Simulation summary

1. bare tungsten(110), reaction [S]* + SiH2I2 → I* + [S]SiH2I* at a full inhibitor layer of butanethiol (bound by BuSH → C4H9* + S* + ½ H2; 2.7 per nm²), simulation cell cross-section 1.48 nm²: r2SCAN+rVV10 reacting Si-S distance at the transition state 2.72 Å, reacting Si-I distance at the transition state 2.73 Å, reacting I-W distance at the transition state 2.75 Å
2. bare TiN(100), reaction [C4H9S]* + SiH2I2 → I* + [C4H9S]SiH2I at a full inhibitor layer of butanethiol (bound by BuSH → C4H9S* + ½ H2; 5.6 per nm²), 1.78 nm² cell: r2SCAN+rVV10 (remark: an unconfirmed saddle; other bonds change too; the reference layer relaxed to a lower form) reacting Si-S distance at the transition state 2.79 Å, reacting I-Ti distance at the transition state 4.13 Å, reacting Si-I distance at the transition state 2.46 Å, reacting S-Ti distance at the transition state 2.50 Å